CdHg3Se2Te2 (Pm)
functional: PET-OMAD-S (machine-learned potential)
remark: without LO-TO splitting
top optical phonon: 161 cm-1

molybdenum sulfoselenide (No. 164)
functional: GLLB-SC
computed smallest direct gap: 1.832 eV

B32 LiCd
functional: DFT-PBE
volume: 18.3 Å³/atom

FePt2Ni intermetallic (No. 10)
functional: PET-OMat-S (machine-learned potential)
shear modulus (Hill average): 92.62 GPa
Young's modulus (Hill average): 227.6 GPa
Poisson's ratio (Hill average): 0.229
longitudinal speed of sound in a polycrystal: 4.161 km/s
transverse speed of sound in a polycrystal: 2.468 km/s
elastic Debye temperature: 339.4 K